DFT results

Task: estimate the r2SCAN+U result for CoTlRbO3 (P-1).
Answer: sizes of spin moments (with spin-orbit coupling, Co) 2.43 μB

Task: estimate the DFT-r2SCAN result for Au3PdCa2 (Pmm2).
Answer: colour CIELAB (L*) 70, colour CIELAB (a*) 4, colour CIELAB (b*) -2 and colour CIELAB (C*) 4

Task: estimate the r2SCAN shifted to the HSE06 gap result for CuBaF5 (Imma).
Answer: refractive index at 589 nm (along a) 1.65, refractive index at 589 nm (along b) 1.79 and refractive index at 589 nm (along c) 1.66

Q: What does DFT-r2SCAN give for CrVB4 (P6/mmm)?
A: The energy of formation is -0.6 eV/atom.

Q: What does r2SCAN+rVV10 give for CrGaTe3 (P2_1/m)?
A: The hole density of states mass is 0.80 m_e, the effective density of valence states at 300 K is 1.8e+19 per cm³ and the distance to the next valence band of its spin is 0.15 eV.

Task: estimate the DFT-r2SCAN result for Dy2OS2 (Pnma).
Answer: mean electron mass 0.52 m_e

Task: estimate the DFT-r2SCAN result for RuCoFe2P2 (Pmc2_1).
Answer: mean Bader charge (Fe) 0.47 e, mean Bader charge (Co) 0.10 e, mean Bader charge (Ru) 0.10 e and mean Bader charge (P) -0.57 e

Q: What does r2SCAN+rVV10 give for PdO2 (Cmce)?
A: The nearest neighbours (Pd–O) is 2.01 Å.

Task: estimate the DFT-r2SCAN result for Ba3CeRu2O9 (P63/mmc).
Answer: mean spins with what they induce (Ru) 1.36 μB

Task: estimate the DFT-r2SCAN result for InAgLi2 (F-43m).
Answer: bulk modulus 49 GPa

Task: estimate the DFT-r2SCAN result for Cs2Mg(SeO3)2 (R-3m).
Answer: mean electron mass 2.60 m_e

Q: What does DFT-r2SCAN give for Mn5MoTi4 (P4/mmm)?
A: The volume is 13 Å³/atom.

Task: estimate the DFT-r2SCAN result for Ag4IrMg5 (P4/mmm).
Answer: plasma frequency 6.72 eV, rms Fermi velocity 10.2 ×10⁵ m/s, resistivity times mean free path 11.7 ×10⁻¹⁶ Ω m², lowest plasma frequency 6.64 eV, highest plasma frequency 6.75 eV and resistivity times mean free path along best axis 11.5 ×10⁻¹⁶ Ω m²

Task: estimate the DFT-r2SCAN result for La6Sn2C (Fm-3m).
Answer: nearest neighbours (La–C) 2.52 Å and nearest neighbours (La–Sn) 3.63 Å

Task: estimate the DFT-r2SCAN result for Pd4Sr3Si4 (Immm) (remark: metallic, and in good metals electrons carry most of the heat).
Answer: bulk over shear modulus 2.24, longitudinal sound speed 4.88 km/s, transverse sound speed 2.58 km/s, mean sound speed 2.89 km/s, Debye temperature 312 K and minimum lattice thermal conductivity 0.74 W/(m K)

Task: estimate the r2SCAN+rVV10 result for HgBa2O2Br2 (C2/m).
Answer: nearest neighbours (Hg–O) 1.99 Å, nearest neighbours (Ba–O) 2.57 Å and nearest neighbours (Hg–Br) 3.39 Å

Q: What does DFT-r2SCAN give for Ir2La4S (C2/m)?
A: The energy of formation is -1.1 eV/atom.

Task: estimate the r2SCAN+U result for MnSb4O12 (P1).
Answer: mean spins with what they induce (Mn) 3 μB

Task: estimate the r2SCAN+rVV10 result for IrRhRbSb2 (I-4m2).
Answer: mean Bader basin volume (Rb) 26.9 Å³, mean Bader basin volume (Rh) 19.8 Å³, mean Bader basin volume (Ir) 23.4 Å³ and mean Bader basin volume (Sb) 29.5 Å³

Task: estimate the r2SCAN+U result for NpBaK2F8 (I-4m2).
Answer: electrons per atom (filled shells, Np 5f) 3.6, band centre from the valence band top (filled shells, Np 5f) -0.61 eV, electrons per atom (filled shells, F 2p) 5.6 and band centre from the valence band top (filled shells, F 2p) -3.01 eV

Q: What does r2SCAN+rVV10 give for C16H8F4I2N2O2 (P-1)?
A: The field gradient Vzz (O) is 25.2 ×10²¹ V/m², the field gradient's asymmetry (O) is 0.43, the quadrupole coupling size (O) is 15.6 MHz, the highest NQR line (O) is 4.53 MHz, the field gradient Vzz (N) is 3.67 ×10²¹ V/m² and the field gradient's asymmetry (N) is 0.07.

Task: estimate the DFT-r2SCAN result for PbLi2SiSeS3 (Cm).
Answer: electron density of states mass 2.3 m_e, effective density of conduction states at 300 K 8.9e+19 per cm³, distance to the next conduction band 0.44 eV, hole mass 0.58 m_e, hole density of states mass 2.0 m_e and effective density of valence states at 300 K 7.1e+19 per cm³

Task: estimate the DFT-r2SCAN result for Ga2Pt9Rh (P4/mmm).
Answer: mean Bader basin volume (Rh) 13.5 Å³, mean Bader basin volume (Pt) 16.2 Å³ and mean Bader basin volume (Ga) 10.2 Å³

Q: What does DFT-r2SCAN give for ScMg2Au4Al (R-3m)?
A: The width of hyperbolic range is 0.00 eV and the mean interband ε2 from 800 to 2500 nm is 51.